harmonic transition-state theory on RPBE//rev-vdW-DF2 gives the reaction Ir(acac)(CO)2* → Ir(CH3C(O)CC(CH3)O)(CO)2* + H* on Ir(111) precovered with 6.2 CH3 per nm² (1.61 nm² cell, acac: acetylacetonate) (remark: the barrier may be too high, as the path starts above the reactants' lowest state; may be too fast, as any rise to the separated fragments isn't counted; the reactant is unbound in this method, so this means little) a log10(k_1/s⁻¹), forward step, T = 200 °C of -18.8, a log10(k_1/s⁻¹), forward step, T = 300 °C of -13.5 and a log10(k_1/s⁻¹), forward step, T = 400 °C of -9.7.
harmonic transition-state theory on optB88-vdW//rev-vdW-DF2 predicts that the breakup of surface-bound TaNCl2 into surface-bound TaCl2 and N fragments on (10-11)-oriented, N-terminated epsilon-phase TaN (remark: the same calculation in rev-vdW-DF2 missed its lab check on barriers; the saddle has no imaginary mode on a rigid slab) has a log10(k_1/s⁻¹), forward step, T = 200 °C of -4.2, a log10(k_1/s⁻¹), forward step, T = 300 °C of -1.2, a log10(k_1/s⁻¹), forward step, T = 400 °C of 0.9 and a log₁₀(k_−1/s⁻¹), reverse step, per site with θ = 1 for each reacting adsorbate, T = 300 °C of 8.3.
harmonic transition-state theory on RPBE//rev-vdW-DF2 predicts that the reaction Mo(Cp)* → Mo(cyclo[CCHCHCHCH])* + H* on Mo(321) has a log10(k_1/s⁻¹), forward step, T = 200 °C of 8.9, a log10(k_1/s⁻¹), forward step, T = 300 °C of 9.7, a log10(k_1/s⁻¹), forward step, T = 400 °C of 10.3 and a log₁₀(k_−1/s⁻¹), reverse step, per site with θ = 1 for each reacting adsorbate, T = 300 °C of 3.9.
harmonic transition-state theory on r2SCAN+rVV10//rev-vdW-DF2 gives SiH3F* dissociation to SiH2F* and H* on C54-phase TiSi2(131) with mixed Si/Ti termination (indexed with a < b < c) (remark: the same calculation in rev-vdW-DF2 missed its lab check on barriers) a log10(k_1/s⁻¹), forward step, T = 200 °C of 12.5, a log10(k_1/s⁻¹), forward step, T = 300 °C of 12.6, a log10(k_1/s⁻¹), forward step, T = 400 °C of 12.7, a log₁₀(k_−1/s⁻¹), reverse step, per site with θ = 1 for each reacting adsorbate, T = 300 °C of 7.3 and a log10 of the reactive sticking probability at 300 °C of 0.0.
harmonic transition-state theory on r2SCAN+rVV10//rev-vdW-DF2 gives splitting of chemisorbed SiH4 into adsorbed SiH3 and a hydrogen adatom on Si-terminated NbSi2(10-12) (remark: the same calculation in rev-vdW-DF2 missed its lab check on barriers) a log10(k_1/s⁻¹), forward step, T = 200 °C of 13.0, a log10(k_1/s⁻¹), forward step, T = 300 °C of 13.1, a log10(k_1/s⁻¹), forward step, T = 400 °C of 13.1, a log₁₀(k_−1/s⁻¹), reverse step, per site with θ = 1 for each reacting adsorbate, T = 300 °C of 7.6 and a log10 of the reactive sticking probability at 300 °C of 0.0.
harmonic transition-state theory on RPBE//rev-vdW-DF2 gives the CH3C(O)CHC(CH2)O + O → CH2C(O)CHC(CH2)O + OH reaction with all species adsorbed on Ru(10-15) a base-10 logarithm of the per-site forward rate constant in s⁻¹ at 200 °C and unit coverages of -4.4, a base-10 logarithm of the per-site forward rate constant in s⁻¹ at 300 °C and unit coverages of -1.6, a base-10 logarithm of the per-site forward rate constant in s⁻¹ at 400 °C and unit coverages of 0.4 and a log₁₀(k_−1/s⁻¹), reverse step, per site with θ = 1 for each reacting adsorbate, T = 300 °C of -1.8.
harmonic transition-state theory on rev-vdW-DF2 predicts that N2H4* + Cl* → NH2NH* + HCl* on Rh(111) (4.0 Cl/nm² precoverage) (in-plane cell area 1.01 nm²) (remark: this method missed its lab check on clean surfaces' barriers) has a base-10 logarithm of the per-site forward rate constant in s⁻¹ at 200 °C and unit coverages of 1.5, a base-10 logarithm of the per-site forward rate constant in s⁻¹ at 300 °C and unit coverages of 3.7 and a base-10 logarithm of the per-site forward rate constant in s⁻¹ at 400 °C and unit coverages of 5.3.
harmonic transition-state theory on RPBE//rev-vdW-DF2 predicts that the reaction SiCl3OC(CH3)(CHC(CH3)(O))* → acac* + SiCl3* on Si-terminated IrSi(011) (axes b < a < c) (acac: acetylacetonate) (remark: a lower, chelated state may have been missed) has a log10(k_1/s⁻¹), forward step, T = 200 °C of -6.9, a log10(k_1/s⁻¹), forward step, T = 300 °C of -3.3 and a log10(k_1/s⁻¹), forward step, T = 400 °C of -0.7.
harmonic transition-state theory on r2SCAN+rVV10//rev-vdW-DF2 predicts that the reaction Al(CH3CH(CH2)CH3)2(N(CH3)2)* → Al(CH3CH(CH2)CH3)2* + N(CH3)2* on Al-terminated Al3Ti(110) (remark: the same calculation in rev-vdW-DF2 missed its lab check on barriers) has a log10(k_1/s⁻¹), forward step, T = 200 °C of 4.5, a log10(k_1/s⁻¹), forward step, T = 300 °C of 6.1, a log10(k_1/s⁻¹), forward step, T = 400 °C of 7.2, a log₁₀(k_−1/s⁻¹), reverse step, per site with θ = 1 for each reacting adsorbate, T = 300 °C of 4.6 and a log10 of the reactive sticking probability at 300 °C of 0.0.
harmonic transition-state theory on optB88-vdW//rev-vdW-DF2 predicts that the reaction Mo(OH)* → Mo* + OH* on Si-terminated hexagonal MoSi2(10-11) (remark: the same calculation in rev-vdW-DF2 missed its lab check on barriers; the saddle has no imaginary mode on a rigid slab) has a log10(k_1/s⁻¹), forward step, T = 200 °C of 5.0, a log10(k_1/s⁻¹), forward step, T = 300 °C of 6.2, a log10(k_1/s⁻¹), forward step, T = 400 °C of 7.0 and a log₁₀(k_−1/s⁻¹), reverse step, per site with θ = 1 for each reacting adsorbate, T = 300 °C of 9.5.
harmonic transition-state theory on r2SCAN+rVV10//rev-vdW-DF2 predicts that the reaction Mo(NH2)Br4* → Mo(HBr)(NH)Br3* on Mo/N-terminated β-Mo2N(001) (remark: the same calculation in rev-vdW-DF2 missed its lab check on barriers; may include the slab's own magnetism) has a log10(k_1/s⁻¹), forward step, T = 200 °C of -6.6, a log10(k_1/s⁻¹), forward step, T = 300 °C of -3.1 and a log10(k_1/s⁻¹), forward step, T = 400 °C of -0.6.
harmonic transition-state theory on rev-vdW-DF2 gives CH3O_ad → HCHO_ad + H_ad on the (010) facet of ScSi terminated by both Sc and Si (axis lengths c < a < b) (remark: this method missed its lab check on barriers) a log10(k_1/s⁻¹), forward step, T = 200 °C of 1.1, a log10(k_1/s⁻¹), forward step, T = 300 °C of 3.0, a log10(k_1/s⁻¹), forward step, T = 400 °C of 4.4 and a log₁₀(k_−1/s⁻¹), reverse step, per site with θ = 1 for each reacting adsorbate, T = 300 °C of 6.7.